{"formula": "Ir", "sg": "Fm-3m", "case": "Au on Ir's site at the 1/2⟨110⟩ 60° dislocation, Burgers vector 1/2⟨110⟩, line along ⟨110⟩, glide plane (111), one defect per 8.1 Å of line", "xc": "DFT (PBEsol)", "nearest-neighbor distance of Au in the bulk [Å]": 2.74, "Löwdin charge of Au in the bulk [e]": 0.54}